Calculated properties

| compound | space group | theory | computed band gap Eg [eV] |
|---|---|---|---|
| AuCuBi2O2Se2 | P-4m2 | TASK | 0.73 |